Formula  Symmetry  System  Functional  Remark  Result
cyclo[C(O)CH2CHCHCHCH2CH2CH] adsorbed on Cu(111)  -  -  RPBE//rev-vdW-DF2  the same calculation in rev-vdW-DF2 missed its lab check  formation energy taking H₂O(g), CH₄(g) and H₂(g) as reference states 11.89 eV
Mo(CO)* → Mo* + CO* step on silicon-terminated Mo₃Si(110)  -  -  rev-vdW-DF2  this method missed its lab check; an earlier saddle may be higher  E_TS − E_IS, with the adsorbed reactant as initial state 0.35 eV
3-atom tin cluster supported on hydroxylated α-Al₂O₃(0001) bearing 15.3 bridging OH per square nanometre  -  not reacted with the substrate  GGA-PBEsol  the same calculation in r2SCAN+rVV10 missed its lab check; may include a change of the surface itself; the flat form isn't level  energy of the heaped or upright form less the flat-lying form -0.03 eV
self-trapped holes (peroxide, charge state +2) in amorphous In-Zn-O (In:Zn = 1:2)  -  averaged over sites at the valence band maximum, Fermi level at the CBM, relative to the defect-free film  HSE  a learned potential made the glass; not checked against measurements, and a related check on crystals missed  defect formation energy E^f[X^q] for q = +2 2.76 eV
the reaction Ti(N(CH3)2)2Cl* → Ti(N(CH3)2)Cl* + N(CH3)2* on Al-terminated Al3Ti(110)  -  -  harmonic transition-state theory on rev-vdW-DF2  this method missed its lab check on barriers  decadic logarithm of the forward rate coefficient in s⁻¹ at 200 °C 3.9; decadic logarithm of the forward rate coefficient in s⁻¹ at 300 °C 5.5; decadic logarithm of the forward rate coefficient in s⁻¹ at 400 °C 6.6
one additional O atom incorporated in an amorphous Ta₅₀C₂₅N₂₅ matrix  -  single supercell, lowest-energy position, d(Ta) = 2.11, 2.13, 2.14, 2.38 Å  r²SCAN  a most stable site has a host atom moved to another place, and a lower one may have been missed; a learned potential made the glass  ν_min of the three O modes (host fixed) 372 1/cm; O vibrational frequency (host atoms fixed, middle of three modes) 432 1/cm; highest of the three local vibrational mode (LVM) frequencies of O in the frozen host 479 1/cm
sinoite (disilicon dinitride oxide)  -  oxygen on the nitrogen site, charge 0, spin 1/2, about C1 symmetry, nucleus: N with 3 Si at 1.73 to 1.74 Å, 2.67 Å from the atom with the most spin  HSE  this charge is never the stable one  smallest-magnitude principal value of the ¹⁴N hyperfine tensor 5.92 MHz; ¹⁴N A-tensor eigenvalue of intermediate magnitude 5.94 MHz; A(¹⁴N) principal value (largest in magnitude) 13.6 MHz; core polarisation term of the ¹⁴N isotropic HFCC -2.25 MHz
solid Si2H6S (SMILES [SiH3]S[SiH3])  -  molecular crystal, space group Pbcn, 8 formula units per primitive cell  rev-vdW-DF2  this method missed its lab check on differences between like compounds  vibrational zero-point energy of the vapour relative to the solid -3.8 kJ/mol
Nb(110) + 3.3 Cl nm⁻² (terrace)  -  etch step *NbOCl + *Cl → NbOCl2(g) (the Nb is an adatom, and takes Cl from the terrace), 1.23 nm² surface cell  RPBE//r2SCAN+rVV10  not checked against measurements  reaction barrier 0.42 eV; reverse activation barrier relative to an intermediate 0.16 eV
amorphous multicomponent oxide with In, Ga and Zn cations in a mole ratio of 3:2:1  -  O atom (bonded to 3 In and 1 Ga; 2.63 Å from the defect) at an O vacancy holding one H (charge -1; as H on metal; the missing O was bonded to 2 In and 2 Ga; nearest metals In at 2.0 Å, In at 2.3 Å, Ga at 2.3 Å, Ga at 2.3 Å and In at 2.9 Å)  LAK on r2SCAN geometries  such values missed their lab check; a learned potential made the glass; it may ionize in a larger cell; metals trap two of the electrons, and in HSE06 such forms are almost never as stable as charge +1  ¹⁷O QCC (C_Q) 2.03 MHz
D022 TaPd₃  I4/mmm  structure optimized with r2SCAN  HSE  -  ⟨v_F⟩ 7.44 ×10⁵ m/s
TaC  Fm-3m  interstitial H, most stable site, H next to 1 C, H taken from H2 gas  r2SCAN+rVV10 on rescaled r2SCAN geometries  not checked against measurements  solution energy without ZPE correction 2.14 eV; solution energy including r2SCAN zero-point energy 2.30 eV